{"formula": "near-interface oxygen vacancy in the a-Al2O3/ZnO(11-20) stack", "case": "3.9 Å into the ZnO from interface 2, at a site bonded to 4 Zn", "xc": "hybrid DFT (HSE06)", "remark": "one site in one model; this method missed its lab check", "isotropic Zn-67 hyperfine coupling constant of the atom with the largest spin density, charge state +1 [MHz]": 106.0}
{"formula": "a-InZnO (In:Zn = 1:2)", "case": "O atom (bonded to 2 In and 2 Zn; 2.42 Å from the defect) at an O vacancy holding one H (charge -1; as H on metal; the missing O was bonded to 4 Zn; nearest metals Zn at 1.7 Å, Zn at 1.7 Å, Zn at 1.9 Å, Zn at 2.3 Å and Zn at 3.2 Å)", "xc": "DFT (r2SCAN)", "remark": "such values missed their lab check; a learned potential made the glass; it may ionize in a larger cell; metals trap two of the electrons, and in HSE06 such forms are almost never as stable as charge +1", "¹⁷O quadrupolar coupling constant C_Q [MHz]": 2.47, "quadrupolar asymmetry": 0.72}
{"formula": "α-cristobalite SiO2(101) with 4.9 single silanols per nm²", "case": "reaction O-Sb(OEt)2* + Sb(SiMe3)3 → O-Sb(OEt)(Sb(SiMe3)2)* + SiMe3(OEt) (ligand swap with a co-reactant; following O-H* + Sb(OEt)3 → O-Sb(OEt)2* + EtOH; the grafted Sb is bonded to one O of the surface), 1.63 nm² cell", "xc": "rev-vdW-DF2//r2SCAN+rVV10", "remark": "not checked against measurements; includes a rearrangement after desorption", "overall kinetic barrier for reaction and desorption (largest cumulative climb between any state and a later one) [eV]": 1.20}
{"formula": "otherwise clean In0.5Ga0.5As(110)", "case": "reaction H* + H* → H2(g) (recombinative desorption) at two bonded surface atoms (Ga-H and As-H), 1.46 nm² cell", "xc": "r2SCAN+rVV10", "remark": "one random arrangement of the alloy", "net charge of the reacting As atom from Bader analysis of the transition state [e]": -0.57, "net charge of the reacting Ga atom from Bader analysis of the transition state [e]": 0.78}
{"formula": "HCOOH* → CHOH* + O* on Ir(111) already carrying 3.9 × 10¹⁴ CO/cm²", "case": "1.03 nm² cell", "xc": "harmonic transition-state theory on r2SCAN+rVV10//rev-vdW-DF2", "remark": "the same calculation in rev-vdW-DF2 missed its lab check on clean surfaces' barriers", "base-10 logarithm of the forward reaction rate constant in s⁻¹ at 200 °C": 0.6, "base-10 logarithm of the forward reaction rate constant in s⁻¹ at 300 °C": 2.7, "base-10 logarithm of the forward reaction rate constant in s⁻¹ at 400 °C": 4.1, "log10 kb (s⁻¹ per site, unit coverages) at 300 °C": 4.9, "common logarithm of the reaction probability per surface collision from the gas phase at 300 °C, layer blocking not included": -6.4}
{"formula": "wurtzite ZnO", "sg": "P63mc", "case": "Al on Zn's site next to Na on Zn's site, charge 0, C1 symmetry, local vibrational mode: the 3rd highest of 7", "xc": "HSE06 at r2SCAN's lattice", "remark": "its lab check passed, but had no case like this", "wave number within the harmonic approximation [1/cm]": 682}
{"formula": "β-Si3N4(0001) (6.0 NH2/nm², 6.0 NH/nm²)", "case": "C atom (in a molecule with no bond to the surface; bonded to 3 C and Hf; one of 2 alike) of intact adsorbed Hf(MeCp)2Me(OMe), coverage 0.67 per nm²", "xc": "HSE06 ΔSCF on r2SCAN+rVV10 geometries", "remark": "its lab check passed, but had no case like this", "BE(C 1s) relative to E_vac of the surface prior to adsorption (single-line experimental calibration) [eV]": 289.05}
{"formula": "a single Cr adatom on Pd(111)", "xc": "DFT-PBEsol", "shortest adatom–Pd bond length at the saddle point of the hop with the lowest activation energy [Å]": 2.36, "height above the topmost atom of the clean surface at the saddle point of the lowest-barrier hop [Å]": 1.77, "net Bader charge at the saddle point of the lowest-energy hopping path [e]": 0.76, "absolute value of the Hirshfeld-projected spin moment on the adatom, easiest-hop TS [μB]": 3.80}
{"formula": "reaction AlH3(N(CH3)3)* → AlH2(N(CH3)3)* + H* on Ru(0001) precovered with 2.5 acac per nm²", "case": "1.59 nm² cell, acac: acetylacetonate", "xc": "harmonic transition-state theory on RPBE//rev-vdW-DF2", "remark": "may be too fast, as any rise to the separated fragments isn't counted", "base-10 logarithm of the forward reaction rate constant in s⁻¹ at 200 °C": 13.0, "base-10 logarithm of the forward reaction rate constant in s⁻¹ at 300 °C": 13.1, "base-10 logarithm of the forward reaction rate constant in s⁻¹ at 400 °C": 13.1, "common logarithm of the reaction probability per surface collision from the gas phase at 300 °C, layer blocking not included": 0.0}
{"formula": "fluorite-type cobalt disilicide", "sg": "Fm-3m, cubic", "case": "Y_Co", "xc": "DFT (r2SCAN)", "remark": "not checked against measurements", "relaxation volume [Å^3]": 22.7, "lowest (most negative or least positive) strain derivative of the formation energy among defect orientations, (001) biaxial tension [meV/%]": -257, "upper bound over defect orientations of the formation energy change per unit tensile biaxial strain in the (001) plane [meV/%]": -156, "minimum ∂E_form/∂ε over orientations, uniaxial tension along [100] with lateral relaxation [meV/%]": -112, "rate of change of the formation energy with uniaxial-stress tensile strain along [100], highest value over orientations [meV/%]": -49}
{"formula": "amorphous In-Ga-Zn oxide (In:Ga:Zn = 2:3:1)", "case": "In atom (bonded to 5 O; to 6 O without the defect; 2.80 Å from the defect) at an O vacancy with one H 3.9 Å away (charge -1; as H on metal; the missing O was bonded to 1 In, 2 Ga and 1 Zn; the metals nearest to the vacant site are Zn at 1.5 Å, Ga at 1.8 Å, Ga at 2.1 Å, Zn at 2.6 Å and In at 3.6 Å)", "xc": "LAK on r2SCAN geometries", "remark": "such values missed their lab check, which had only other elements; a learned potential made the glass; metals trap two of the electrons, and in HSE06 such forms are almost never as stable as charge +1", "¹¹⁵In nuclear quadrupole coupling constant (C_Q) [MHz]": 163}
{"formula": "the aqueous equilibrium [Zn(C2H6O7P2)(H2O)4] ⇌ [Zn(C2H5O7P2)(H2O)4]⁻ + H⁺", "case": "ligand, in any protonation state: 1-hydroxyethane-1,1-diphosphonate", "xc": "PBE0-D3(BJ)/SMD//B3LYP-D4 with 12 explicit outer waters", "remark": "the same calculation in ωB97M-V/SMD missed its lab check; the method's mean absolute error on like measurements is 2.2 log units", "acid dissociation constant (pKa) at 25 °C": 0.7}
{"formula": "polar Pca2₁ Hf0.5Zr0.5O2 with cation-site fractions of 3.12% Al and 3.12% P", "case": "stress-free, one quasi-random Hf15Zr15AlPO64 cell, uniform polarization reversal with oxygen crossing the cation planes, through Pbcm", "xc": "DFT (LDA)", "remark": "not checked against measurements", "polarisation switching barrier [meV per formula unit]": 153.4, "ΔE(reversed − initial), same dopant site occupancy [meV per formula unit]": -11.7, "half of the polarisation reversal 2P_s along the c-axis [μC/cm2]": 75.0}
{"formula": "h-boron nitride", "sg": "P63/mmc, hexagonal", "case": "N_B-H_i pair, at the measured lattice, charge -2, spin 1/2, about C1 symmetry, nucleus: B with 3 N at 1.43 to 1.44 Å, 2.39 Å from the atom with the most spin", "xc": "hybrid DFT (HSE06)", "e²qQ/h for ¹¹B [MHz]": 4.08, "η_EFG": 0.13, "site spin magnetisation (Voronoi-cell integration) [electrons]": 0.023, "integrated s spin density inside the atomic PAW sphere [electrons]": 0.006, "PAW-sphere p spin population of the atom [electrons]": 0.014}
{"formula": "clean Si(100)-p(2×2) with buckled dimers", "case": "one impact of a neutral 25 eV Ar atom, incident at 75° from the normal, on a line that passes 0.90 Å from Si at the top and 1.96 Å from Si 0.7 Å below the top, slab at 0 K, depths below the host's highest atom, negative above it", "xc": "r2SCAN molecular dynamics", "remark": "one trajectory, not a mean", "substrate kinetic energy Ek at 1.2 fs [eV]": 0.00, "substrate kinetic energy Ek at 7.1 fs [eV]": 0.00, "substrate kinetic energy Ek at 13 fs [eV]": 0.00, "substrate kinetic energy Ek at 19 fs [eV]": 0.02, "substrate kinetic energy Ek at 25 fs [eV]": 0.06, "substrate kinetic energy Ek at 31 fs [eV]": 0.11}
{"formula": "reaction TiCpCl2* → TiCpCl* + Cl* on Si/Ti-terminated Ti5Si3(0001)", "xc": "harmonic transition-state theory on r2SCAN+rVV10//rev-vdW-DF2", "remark": "the same calculation in rev-vdW-DF2 missed its lab check on barriers; run without spin, with rev-vdW-DF2's change with spin added; the program warned about an electronic state; an adsorbate's ring lies on the surface, and has nearly left its metal", "base-10 logarithm of the forward reaction rate constant in s⁻¹ at 200 °C": 9.4, "base-10 logarithm of the forward reaction rate constant in s⁻¹ at 300 °C": 10.0, "base-10 logarithm of the forward reaction rate constant in s⁻¹ at 400 °C": 10.4}
{"formula": "oxidative attack of H2O2 on the Si–Si bond of the SiGe model cluster SiF3-Si(SiH3)(GeH3)2 in aqueous solution", "case": "3 further explicit waters, etchant at 1 mol/L, multistep oxidation", "xc": "PBE0-D3(BJ)/SMD//B3LYP-D4", "remark": "this method missed its lab check", "maximum Gibbs energy rise from the reactants or any minimum to a later transition state at 25 °C [kJ/mol]": 47.3, "log10 of the Eyring rate constant per bond (s⁻¹) at 25 °C and 1 M etchant": 4.5}
{"formula": "clean NiSi(010) (Pnma setting, b the shortest axis)", "case": "O atom (bonded to C and Si, and to Ni of the surface) of intact adsorbed Si(OEt)4, coverage 0.44 per nm²", "xc": "r2SCAN on r2SCAN+rVV10 geometries", "remark": "the thin slab distorts; the surface is metastable, as it has a lower form", "ground-state QTAIM charge of O [e]": -1.39, "final-state Bader charge of O, including the core-hole charge [e]": -0.82, "increase in the adsorbate's Bader electron population with the core hole (an overestimate of the charge transfer)": 0.32}
{"formula": "gas-phase ligand-exchange reaction TiH3Br + AlH3 → TiH4 + AlH2Br", "xc": "collision-limit rate theory on CCSD(T)//ωB97X-D3(BJ)", "remark": "not checked against measurements; no saddle was found, and the real rate may be far lower; the pair may be trapped as a complex", "log10 of the upper-bound bimolecular rate constant in cm³/(molecule·s) at 100 °C (high-pressure limit)": -17.8, "log10 of the upper-bound bimolecular rate constant in cm³/(molecule·s) at 200 °C (high-pressure limit)": -16.0, "log10 of the upper-bound bimolecular rate constant in cm³/(molecule·s) at 300 °C (high-pressure limit)": -14.8, "log10 of the upper-bound bimolecular rate constant in cm³/(molecule·s) at 400 °C (high-pressure limit)": -14.0}
{"formula": "a-SiO2 on a-InGaZnO4", "case": "O atom (bonded to 1 H at 0.99 Å, 2 Zn at 2.00 to 2.09 Å and 1 In at 2.21 Å; bonded to the added H; 3.4 Å into the amorphous InGaZnO4 from the interface) at interstitial H (charge +1; 2.5 Å into the amorphous InGaZnO4 from the interface) in a stack", "xc": "PBEsol ΔSCF on HSE06 geometries", "remark": "atoms' shifts narrowly missed their lab check; one small model of the interface", "O 1s BE shift vs. the same atom without the defect [eV]": 1.40, "initial-state part of the defect-induced O 1s BE shift (same atom, with vs. without the defect) [eV]": 0.76, "final-state (screening) contribution to the O 1s binding energy shift relative to the same atom in the defect-free structure [eV]": 0.64}
{"formula": "OH-terminated amorphous InGaZnO4 (6.9 OH nm⁻²)", "case": "band of the Mo-O stretch of O bonded to Ga and Mo (mixed with the Ga-O stretch of O bonded to Ga and Mo; bend of OH bonded to two Zn; one mode per cell) at the reacting site before the step O-MoO2Cl* + H2O → O-MoO2(OH)* + HCl (earlier: MoO2Cl2 binds at O-H and loses Cl as HCl), 1.2 nm² cell", "xc": "r2SCAN+rVV10", "remark": "one small patch, and a learned potential made the glass", "mean bond distance of the stretching bonds [Å]": 1.829, "bond-parallel Cartesian force constant k∥ between the two bonded atoms [eV/Å²]": 25.3, "fraction of the band's vibrational character from the assigned motion [%]": 45}
{"formula": "bare TiO2 anatase (101) surface", "case": "surface Ti atom (bonded to 5 O, and to O of the adsorbate; 0.8 Å below the adsorbate-free surface's top heavy atom) beside intact adsorbed CoCp(CO)2, coverage 0.86 per nm²", "xc": "PBEsol ΔSCF on r2SCAN+rVV10 geometries", "remark": "its lab check passed, but had no case like this; less sure, as electrons probably drifted into a level that the hole pulls down; less sure for a transition metal in a compound", "ΔEB(Ti 2p3/2) relative to the substrate line [eV]": -0.03}
{"formula": "Al_Si near the SiO2/Al0.25Ga0.75N heterointerface on the polar faces", "case": "3.8 Å into the amorphous SiO2 from interface 2, the N face, (000-1), of Al0.25Ga0.75N against SiO2, at a site bonded to 4 O", "xc": "TASK", "remark": "one site in one model; one charge is only metastable; the same calculation in HSE06 missed its lab check", "ε(0/-1) − E_VBM, Al0.25Ga0.75N [eV]": -0.05}
{"formula": "metallic silver (Ag)", "sg": "Fm-3m, cubic", "case": "C_i, most stable site, C next to 6 Ag, C taken from CH4 with release of H2", "xc": "DFT (r2SCAN)", "remark": "this method missed its lab check on heats of solution", "heat of solution without zero-point correction [eV]": 5.47, "ZPE-corrected solution energy [eV]": 4.88}
{"formula": "hydroxylated bixbyite Y2O3(111), with 3.1 bridging OH per nm²", "case": "band of the symmetric Mo-O stretch of O bonded to Mo and Y (one mode per cell) at the reacting site after the step O-H* + MoO2Cl2 → O-MoO2Cl* + HCl, 1.9 nm² cell", "xc": "r2SCAN+rVV10", "remark": "not checked against measurements; the product may have lower forms", "out-of-plane IR intensity per cell [km/mol]": 87}
{"formula": "B* on Si-terminated NiSi2(111)", "case": "2.0 B atoms/nm², most stable site", "xc": "rev-vdW-DF2", "max. host atom displacement [Å]": 0.44, "elastic strain energy stored in the host lattice [eV]": 1.18}
{"formula": "initially bare tetragonal SrTiO3(001), SrO-ended, after replacing 5.0 O per nm² by S", "case": "reaction O(surface) + H2S(g) → S(surface) + H2O(g), 1.21 nm² cell", "xc": "rev-vdW-DF2//r2SCAN+rVV10", "remark": "not checked against measurements", "mean energy of reaction for building up this coverage from zero [eV]": -0.66, "interval-averaged reaction energy (coverage from 2.5/nm² to the current coverage) [eV]": -0.32}
{"formula": "Si(OSiH3)3–OH + H2O (aqueous Si–O cleavage assisted by H2SO4, SiO2 cluster model)", "case": "3 further explicit waters, etchant at 1 mol/L, its parts already together, associative path", "xc": "LC-ωPBE-D3(BJ)/SMD//B3LYP-D4", "remark": "this method missed its lab check", "maximum Gibbs energy rise from the reactants or any minimum to a later transition state at 25 °C [kJ/mol]": 73.1, "lg(k/s⁻¹) per bond from Eyring theory at 25 °C and c(preassociated etchant) = 1 mol/L": 0.0}
{"formula": "HCl(ads) → Cl(ads) + H(ads) on Rh(211) with 5.6 Cl atoms per nm² preadsorbed", "case": "1.07 nm² cell", "xc": "harmonic transition-state theory on r2SCAN+rVV10//rev-vdW-DF2", "remark": "the same calculation in rev-vdW-DF2 missed its lab check on clean surfaces' barriers; any barrier to entering the layer is left out; the slab's lower magnetic state isn't used", "common logarithm of the reaction probability per surface collision from the gas phase at 300 °C, layer blocking not included": 0.0}
{"formula": "HfO2", "sg": "Pca21", "case": "Al on Hf's site next to interstitial H, charge 0, C1 symmetry, local vibrational mode: the 2nd highest of 2, a bend or wag of H across its bond to O", "xc": "PBEsol at r2SCAN's lattice", "wave number within the harmonic approximation [1/cm]": 1109}
{"formula": "amorphous phase of In-Ga-Zn-O with 1:4:1 cation stoichiometry", "case": "O atom (neighbours Ga at 1.81 Å (which has 4 O), Zn at 1.92 Å (4 O), Ga at 1.97 Å (3 O); 3.49 Å from the defect) at an O vacancy with one H 3.1 Å away (charge -1; as H on metal; the missing O was bonded to 3 Ga; the metals nearest to the vacant site are Ga at 1.6 Å, Ga at 2.3 Å, Ga at 2.6 Å, Ga at 3.0 Å and Zn at 3.2 Å)", "xc": "r2SCAN ΔSCF", "remark": "not checked against measurements; a learned potential made the glass; it may ionize in a larger cell; metals trap two of the electrons, and in HSE06 such forms are almost never as stable as charge +1; includes a lasting rearrangement of the glass; without the cell's charged background, about 0.2 eV higher per unit of positive charge", "O 1s XPS binding energy shift vs. the mean over O atoms in the defect-free film [eV]": -0.30}
{"formula": "clean (010) surface of β-Ga2O3", "case": "surface O atom (bonded to 2 Ga, and to Al of the adsorbate; 0.4 Å above the adsorbate-free surface's top heavy atom) beside reacted AlMe2Cl (split into CH3AlCl (on Ga and O) and CH3 (on Ga)), coverage 0.73 per nm²", "xc": "r2SCAN+rVV10", "remark": "the surface is metastable, as it has a lower form; other products may be lower", "shortest O–Ga bond length [Å]": 1.88, "distance from O to its farthest bonded Ga neighbor [Å]": 1.91, "O(surface)-Al(adsorbate) bond distance [Å]": 1.82}